First-principles data

Crystal; Space group; System; Theory; Remark; Result; experimental value
AgCl2Cs; Cmcm, #63; (001)-oriented surface, 11.6 Å film; HSE06@PBE; -; computed smallest direct gap 4.200 eV; -
ordered Hf0.25Ti0.75Si2; C2, #5; -; DFT-PBEsol; -; density of states within about 0.4 eV of the Fermi energy 0.281 states/eV per atom; -
CHfNTi; P4/mmm, #123; (110)-oriented surface, 6.7 Å film; DFT-PBE; -; computed E_g 0.00 eV; -
Ag4BrClI2; I4mm, #107; 2D slab, 2 layers; PBE0@PBE; -; computed E_g 3.18 eV; -
C4CoSc3; Immm, #71; (100)-oriented surface, 5.1 Å film; DFT-PBEsol; -; density of states within about 0.2 eV of the Fermi energy 0.874 states/eV per atom; -
MoTe2; P21/m; sheet, 2 layers; PBE+D3(BJ); -; average nearest-neighbor distance 2.732 Å; -
spinel Ga2MgO4; -; -; SevenNet-0 (machine-learned potential); -; E_form -2.17 eV per atom; -
Cu3Pt; C2/m, #12; (010)-oriented surface, 4.1 Å film; PET-MAD-S 1.6 (machine-learned potential); -; surface energy σ 1.97 J/m^2; -
zinc-blende InSb; F-43m, #216; neutral indium vacancy (V(In)), 32-atom cell, In-rich; r2SCAN+SOC; doubtful: it includes the strain energy of another functional's geometry; formation energy 3.20 eV; -
ordered Ge0.1875Si0.8125; Cm, #8; indium substituting for silicon (In(Si)) (site 6 of 13), 1 in 26; DFT-PBEsol; doubtful; "total spin magnetic moment of the cell 0.015 μ_B; maximum spin magnetic moment on a single atom 0.002 μ_B"; -
ordered PdAs0.5P1.5; P1, #1; -; DFT (LDA); -; V/N 16.7 Å³ per atom; -
ordered Hf0.75Ti0.25N; P-1, #2; zirconium substituting for hafnium (Zr(Hf)) (site 2 of 2), under +1.5% of biaxial strain in the (010) plane ({110} on the underlying cubic axes), 1 in 12; DFT-PBE; -; "lattice constant a 3.149 Å; length of lattice vector b 5.555 Å; c 5.588 Å; ⟨d⟩ from the doped site to its 6 NNs 2.287 Å; change in average atomic volume 0.135 %"; -
O4SiZn2 phase II; -; neutral hydrogen interstitial (H(i)), 28-atom cell, from the pure elements; MACE-MPA-0+D3(BJ) (machine-learned potential); -; formation energy 0.49 eV; -
AlAsGaN; R3m, #160; indium substituting for aluminum (In(Al)), 1 in 7; DFT-PBEsol; -; "lattice constant a 3.541 Å; c 18.16 Å; ⟨d⟩ from the doped site to its 3 NNs 2.436 Å; change in average atomic volume 2.624 %"; -
MgSiTe3; R3m; sheet, 3 layers; rVV10; -; "average nearest-neighbor distance 2.824 Å; z_max − z_min of the atomic positions 27.66 Å; mean spacing of neighbouring layers 10.30 Å"; -
α-quartz O2Si; -; (0001)-oriented surface, 7.4 Å film; PBE+D3; doubtful: it includes the strain energy of another functional's geometry; surface energy σ 2.30 J/m^2; O2Si (quartz, P3121): mean surface energy 0.78 J/m² (powder)
GaN2OP; Cm, #8; -; HSE06@PBE; -; computed E_g 5.58 eV; -
InAlPSb; R3m; (11-20) surface, 8.6 Å film; DFT-r2SCAN; -; surface energy σ 0.63 J/m^2; -
NbO5Ta; Pmm2, #25; neutral niobium vacancy (V(Nb)), 28-atom cell; DFT-PBEsol; doubtful: the moment doesn't fit the electron count, so bands are partly filled on this k-mesh; "total spin magnetic moment of the cell 2.371 μ_B; maximum spin magnetic moment on a single atom 1.029 μ_B"; -
ordered Zr0.25Ti0.75O2; Cm, #8; neutral titanium vacancy (V(Ti)) (site 2 of 3), 36-atom cell; DFT-PBEsol; -; "mean outward NN displacement Δr around the defect 0.137 Å; max. displacement of host atoms 0.582 Å"; -
Al2As2GaP; P3m1, #156; (11-20)-oriented surface, 5.9 Å film; DFT-r2SCAN; -; computed E_g 0.58 eV; -
Re2W5; C2/m, #12; -; DFT-PBEsol; -; E_form 0.08 eV per atom; -
K3RbS4Se; R3m, #160; -; DFT-PBEsol; doubtful: it includes the strain energy of another functional's geometry; mixing energy relative to Rb4SeS4 and K4SeS4 in the P-43m structure 2.484 meV atom⁻¹; -
full-Heusler Co2GeMn; -; nickel substituting for cobalt (Ni(Co)), 6.25% Ni; DFT-PBE; -; "lattice constant a 5.741 Å; ⟨d⟩ from the doped site to its 8 NNs 2.508 Å; change in average atomic volume 0.497 %"; -